Compound, Case, Method, Remark, Result
otherwise H-terminated Si(001)-(2×1) with rebonded SB steps, "reaction SiH3CH3(g) → SiH2CH3* + H* (dissociative adsorption) at two neighbouring rebonded atoms at a step's foot (bare Si and bare Si), surface supercell of 4.73 nm²", transition-state theory on RPBE//r2SCAN+rVV10, r2SCAN+rVV10 missed its lab check on barriers; the saddle may be that of another motion, "common logarithm of the barrier-crossing frequency per free site, in s⁻¹, from the gas at 1 Torr and 400 °C 0.7; common logarithm of the barrier-crossing frequency per free site, in s⁻¹, from the gas at 1 Torr and 600 °C 1.1; common logarithm of the barrier-crossing frequency per free site, in s⁻¹, from the gas at 1 Torr and 800 °C 1.4; common logarithm of the barrier-crossing frequency per free site, in s⁻¹, from the gas at 1 Torr and 1000 °C 1.6"
F/α-cristobalite SiO2(101) at a coverage of 4.9 nm⁻², "etch step (*O)2SiF2 + CF2(g) → (*O)SiF2-CF2-*O (CF2 inserting into the Si-O back bond; once the site has reacted with 1 HF), in-plane cell area of 1.63 nm²", transition-state theory on HSE06-D3(BJ)//r2SCAN+rVV10, r2SCAN+rVV10 missed its lab check on barriers, log10 of the elementary-step rate per free surface site in s⁻¹ from the gas at p = 1 Torr and T = 25 °C -6.6; log10 of the elementary-step rate per free surface site in s⁻¹ from the gas at p = 1 Torr and T = 250 °C -3.5; log10 of the elementary-step rate per free surface site in s⁻¹ from the gas at p = 1 Torr and T = 600 °C -1.7; log10 of the rate constant in s⁻¹ for reaction from the adsorbed state at 25 °C 1.2; log10 of the rate constant in s⁻¹ for reaction from the adsorbed state at 250 °C 5.1